First-principles data

ScGe₂SbSe₅ (space group P3m1) | rev-vdW-DF2 | unit-cell parameter a: 3.961 Å | c: 15.98 Å | ρ: 5.406 g/cc | mean nearest-neighbour distance: 2.744 Å | mean interlayer distance: 15.98 Å